Computed values

Task: estimate the DFT-LDA result for Ca2Pd3Sn2 (space group R3m, no. 160).
Answer: V/N 20 Å³/atom

Q: What does mBJ give for PbHgSSe (space group P3m1, no. 156)?
A: The computed energy gap is 1.5 eV.

Q: What does DFT (PBEsol) give for Fr2MoAuI6 (space group Fm-3m, no. 225)?
A: The net spin moment is 0.3 μB per atom.

Task: estimate the TPSSh result for H4NF (space group P63mc, no. 186) (pressure: 3 GPa).
Answer: computed energy gap 7.7 eV

Q: What does DFT (PBEsol) give for ordered Si0.5Sn0.5 (space group Pmma, no. 51) (ε_biax = +3.6% in the (001) plane)?
A: The computed energy gap is 0.0 eV.

Q: What does DFT (PBEsol) give for Cd2Sn3O8 (space group C2/m, no. 12)?
A: The Debye temperature from elastic constants is 325.1 K.

Task: estimate the DFT (PBEsol) result for Mg2Cd4SeS3Te2 (space group P1, no. 1).
Answer: E_form -0.7 eV atom⁻¹

Q: What does r2SCAN meta-GGA give for Al2Si2S3O3 (space group P1, no. 1)?
A: The computed energy gap is 2.9 eV.